LAK on r2SCAN geometries gives an O atom (bonded to 2 In, 1 Ga and 1 Zn; 3.13 Å from the defect) at an O vacancy (charge +2; the missing O was bonded to 1 In and 2 Ga; nearest metals Ga at 1.9 Å, In at 2.0 Å, Ga at 2.2 Å, In at 2.9 Å and Ga at 3.6 Å) in amorphous 2:3:1 indium-gallium-zinc oxide (remark: such values missed their lab check; a learned potential made the glass; includes a lasting rearrangement of the glass) an oxygen-17 quadrupolar coupling C_Q of 2.83 MHz.

LAK on r2SCAN geometries predicts that an O atom (bonded to 1 In and 2 Zn; to 1 In and 3 Zn without the defect; 3.42 Å from the defect) at an O vacancy with one H 2.4 Å away (charge -1; as H on metal; the missing O was bonded to 2 In, 1 Ga and 1 Zn; the metals nearest to the vacant site are In at 1.7 Å, Ga at 1.9 Å, Zn at 2.3 Å, In at 2.6 Å and Zn at 3.4 Å) in amorphous In-Ga-Zn oxide (In:Ga:Zn = 1:3:6) (remark: such values missed their lab check; a learned potential made the glass; it may ionize in a larger cell; metals trap two of the electrons, and in HSE06 such forms are almost never as stable as charge +1) has an oxygen-17 quadrupolar coupling C_Q of 4.26 MHz.

LAK on r2SCAN geometries predicts that an O atom (bonded to 3 In; 2.98 Å from the defect) at interstitial H (charge -1; as a hydroxyl; nearest metals Zn at 2.6 Å, In at 2.9 Å, In at 2.9 Å, Ga at 3.0 Å and In at 3.1 Å) in amorphous In-Ga-Zn oxide (In:Ga:Zn = 3:1:1) (remark: such values missed their lab check; a learned potential made the glass; it may ionize in a larger cell; metals trap two of the electrons, and in HSE06 such forms are almost never as stable as charge +1) has an oxygen-17 quadrupolar coupling C_Q of 5.48 MHz.

HSE06 on r2SCAN geometries predicts that an O atom (bonded to 4 In; 3.54 Å from the defect) at an O vacancy (charge +2; the missing O was bonded to 2 In and 1 Ga; nearest metals In at 2.2 Å, In at 2.2 Å, Ga at 2.9 Å, In at 3.1 Å and Ga at 3.2 Å) in amorphous InGaO_x (In/Ga = 2/1) (remark: such values missed their lab check; a learned potential made the glass) has an oxygen-17 quadrupolar coupling C_Q of 3.22 MHz.

LAK on r2SCAN geometries predicts that an O atom (bonded to 1 In and 3 Zn; 3.86 Å from the defect) at interstitial H (charge +1; as a hydroxyl; nearest metals Zn at 2.4 Å, Zn at 2.5 Å, Zn at 2.5 Å, Zn at 2.7 Å and In at 3.2 Å) in amorphous 1:1:4 indium-gallium-zinc oxide (remark: such values missed their lab check; a learned potential made the glass; the sign means little, as η is near 1) has an oxygen-17 quadrupolar coupling C_Q of 0.90 MHz.

r²SCAN predicts that an O atom (bonded to 3 In and 1 Zn; 3.20 Å from the defect) at an O vacancy with one H 3.0 Å away (charge -1; as H on metal; the missing O was bonded to 1 In, 1 Ga and 1 Zn; the metals nearest to the vacant site are Zn at 1.6 Å, In at 2.0 Å, Ga at 2.5 Å, Zn at 3.1 Å and Zn at 3.5 Å) in amorphous InGaZnO₄ cooled from the melt at 270 K/ps (remark: such values missed their lab check; a learned potential made the glass; it may ionize in a larger cell; metals trap two of the electrons, and in HSE06 such forms are almost never as stable as charge +1; includes a lasting rearrangement of the glass) has an oxygen-17 quadrupolar coupling C_Q of -1.47 MHz and a quadrupolar asymmetry of 0.59.

r²SCAN gives an O atom (bonded to 2 Ga and 1 Zn; 3.97 Å from the defect) at an O vacancy (charge 0; the missing O was bonded to 3 Ga; nearest metals Ga at 1.4 Å, Ga at 1.7 Å, Ga at 2.4 Å, Ga at 3.5 Å and In at 3.6 Å) in amorphous 1:4:1 indium-gallium-zinc oxide (remark: such values missed their lab check; a learned potential made the glass) an oxygen-17 quadrupolar coupling C_Q of 5.55 MHz and a quadrupolar asymmetry of 0.64.

LAK on r2SCAN geometries gives an O atom (bonded to 4 In; 3.27 Å from the defect) at an O vacancy (charge +2; the missing O was bonded to 1 In, 1 Ga and 1 Zn; nearest metals In at 2.2 Å, Ga at 2.5 Å, Zn at 2.7 Å, Zn at 2.7 Å and In at 3.5 Å) in amorphous 3:2:1 indium-gallium-zinc oxide (remark: such values missed their lab check; a learned potential made the glass) an oxygen-17 quadrupolar coupling C_Q of 1.52 MHz.